monoclinic Tl$_{2}$PbGe$_{2}$Te$_{4}$ (space group C2/m, #12)
functional: SevenNet-0 (machine-learned potential)
lowest zone-center optical phonon frequency (negative if imaginary): 21.00 cm-1

tetragonal Zr$_{3}$Te$_{2}$ (space group I4/mmm, #139), +3% biaxial strain in the (001) plane
functional: rev-vdW-DF2
calculated VBM–CBM gap: 0.0 eV

tetragonal EuAgGa$_{3}$ (space group I4mm, #107)
functional: PBEsol
remark: not the ground state
density: 7.843 g cm⁻³
mean nearest-neighbor separation: 2.677 Å
a: 4.235 Å
lattice constant c: 11.07 Å
average of the 16 shortest interatomic distances from the Eu site: 3.367 Å

tetragonal NbVRu$_{4}$Zn$_{2}$ (space group P4/mmm, #123), -0.5% uniaxial strain along [110]
functional: r2SCAN
average volume per atom: 14 A^3/atom

CdGeTeO6 (space group P312)
functional: LDA
directionally averaged hole effective mass (harmonic mean): 1.046 m₀

tetragonal Pb$_{4}$SbAsBr$_{2}$ (space group I-4m2, #119), +4.5% biaxial strain in the (001) plane
functional: PET-OMAD-S (machine-learned potential)
strain energy: 32.95 meV/atom
average in-plane stress (tensile positive): 3.394 GPa

Ti3Mo5 (space group P4/mmm), +2.4% biaxial strain in the (110) plane, other dimensions held
functional: HSE03
N(E) within ~0.2 eV of E$_{F}$: 1.011 states/eV per atom
strain energy: 21.82 meV/atom
average in-plane stress (tensile positive): 9.069 GPa

tetragonal Ta$_{4}$V$_{5}$ (space group I4/mmm, #139)
functional: HSE06
formation energy per atom: 0.0 eV atom⁻¹